DFT results

We ran rev-vdW-DF2//r2SCAN+rVV10 on the reaction [C6H5N]H* + HfCp2Cl2 → [C6H5N]Hf(C5H5)2Cl* + HCl (HfCp2Cl2 = dichlorobis(cyclopentadienyl)hafnium) at a full inhibitor layer of aniline (bound by aniline → C6H6N* + ½ H2; 2.0 per nm²) on W (110), bare (surface cell area 1.48 nm²) (remark: not checked against measurements; from a constrained structure, not a true saddle) and found that its apparent barrier (transition state vs. separated reactants) is 0.19 eV and its surface reaction barrier starting from the adsorbed state is 1.08 eV.